Simulation summary

r²SCAN run on zinc germanium arsenide [No. 160], (11-20)-oriented surface, t_film = 4.0 Å (remark: doubtful: it includes the strain energy of another functional's geometry) finished: surface energy = 0.47 J/m2
GLLB-SC run on Ge2SSe [No. 11], isolated sheet, 3 monolayers finished: hole mass (harmonic mean over directions) = 0.599 m_e
PBE+D3 run on BiSr2 [No. 139], (100)-oriented surface, t_film = 7.5 Å finished: work function = 2.62 eV
GGA-PBEsol run on C15 HfW2 [Fd-3m], neutral Hf vacancy, 24-atom cell, W-rich finished: formation energy = 6.12 eV
rev-vdW-DF2 run on Hf2SSe2Te [No. 8] (remark: doubtful) finished: density of states within about 0.2 eV of the Fermi level = 0.095 states/eV per atom
PET-OMAD-S (machine-learned potential) run on Ga3CdPt2 [No. 224] finished: transverse speed of sound in a polycrystal = 1.236 km/s, elastic Debye temperature = 158.4 K
GGA-PBEsol run on BiAuTe4 [No. 10], neutral v_Te (3-fold site), 24 atoms per supercell finished: density of states within about 0.4 eV of the Fermi level = 0.418 states/eV per atom
PET-OMat-S (machine-learned potential) run on LaSb2 [Cmce], (110) surface, 6.6 Å film finished: surface energy = 0.63 J/m2
DFT-LDA run on PbMgO2 [No. 99], isolated sheet, 2 monolayers (remark: doubtful) finished: ionization energy = 4.22 eV
GGA-PBE run on Ni3Pd2 [No. 139], (110)-oriented surface, t_film = 7.6 Å finished: mean distance to the nearest neighbour = 2.458 Å, distance between the film's outermost nuclei = 5.934 Å, shortest distance between two atoms = 2.373 Å
GGA-PBEsol run on TiZrHfN3 [No. 156], P_N (next to 3 Ti and 3 Zr), substituted fraction x = 1/12 finished: lattice constant a = 3.188 Å, lattice constant c = 7.735 Å, mean distance from the doped site to its 6 nearest neighbours = 2.393 Å, change in volume per atom = 4.620 %
GGA-PBE run on RuPtO4 [Cmmm], neutral O vacancy (next to 1 Pt and 2 Ru), 24-atom cell finished: density of states within about 0.4 eV of the Fermi level = 0.519 states/eV per atom
DFT-LDA run on 3R-MoS2 [R3m], sheet, 1 layer (remark: doubtful: it includes the strain energy of another functional's geometry) finished: formation energy = -1.04 eV/atom
GGA-PBEsol run on rubidium trifluoromethoxide [No. 14] finished: lattice constant a = 5.710 Å, lattice constant b = 7.410 Å, lattice constant c = 8.959 Å, β of the conventional cell = 91.35 °
GGA-PBEsol run on ZrTiSi2 [Pmn21], (100) surface, 7.4 Å film finished: mean distance to the nearest neighbour = 2.490 Å, distance between the film's outermost nuclei = 5.713 Å, shortest distance between two atoms = 2.377 Å
GGA-PBEsol run on Ge5Si [No. 186], P_Si, substituted fraction x = 1/6 (remark: doubtful) finished: net spin moment of the cell = 0.001 μB, largest spin moment on one atom = 0.000 μB
r²SCAN run on RuCo5 [C2/m], (100) surface, 18.3 Å film (remark: doubtful: it includes the strain energy of another functional's geometry) finished: surface energy = 2.44 J/m2
DFT-LDA run on B11 TiAg [P4/nmm], In substituting for Ag, 12.5% In finished: density of states within about 0.4 eV of the Fermi level = 0.620 states/eV per atom
GGA-PBE run on NiFe4 [No. 69], (010)-oriented surface, t_film = 6.0 Å finished: mean distance to the nearest neighbour = 2.450 Å, distance between the film's outermost nuclei = 4.007 Å, shortest distance between two atoms = 2.393 Å
revPBE run on hcp gadolinium finished: net magnetic moment = 7.82 μB/atom; vs measured: saturation moment per atom 7.56 μB (hcp, 0 K)
GGA-PBEsol run on NbSiAs [No. 129], (100)-oriented surface, t_film = 10.4 Å finished: surface energy = 2.09 J/m2
GGA-PBE run on cadmium chloride, neutral v_Cd in a sheet, 36 atoms per supercell finished: net spin moment of the cell = 2 μB, largest spin moment on one atom = 0.184 μB
DFT-LDA run on Mg4H2O5 [No. 164] (remark: doubtful: it includes the strain energy of another functional's geometry) finished: formation energy = -2.58 eV/atom
optB88-vdW run on CuPt-type Ga2AsSb, (11-20)-oriented surface, t_film = 8.5 Å finished: electron affinity = 4.01 eV